Simulation summary

amorphous Ga-Zn oxide (Ga:Zn = 1:2), O atom (bonded to 2 Ga and 1 Zn; to 2 Ga and 2 Zn without the defect; 1.80 Å from the defect) at an O vacancy holding two H (charge +2; as one H on metal and a hydroxyl; the missing O was bonded to 4 Zn; nearest metals Zn at 1.8 Å, Zn at 1.9 Å, Zn at 2.1 Å, Zn at 2.4 Å and Zn at 3.4 Å); LAK on r2SCAN geometries (remark: such values missed their lab check; a learned potential made the glass); quadrupole coupling C_Q of ¹⁷O: -4.30 MHz